Simulation summary

compound, functional, remark, common logarithm of an upper bound on the high-pressure-limit rate constant in s⁻¹ at 200 °C, common logarithm of an upper bound on the high-pressure-limit rate constant in s⁻¹ at 300 °C, common logarithm of an upper bound on the high-pressure-limit rate constant in s⁻¹ at 400 °C
gas-phase reaction PCl2(NEtMe) → PCl2 + NEtMe, a collision-limit estimate on ωB97M-V//PBE0-D3(BJ), not checked against measurements, -13.9, -8.0, -3.9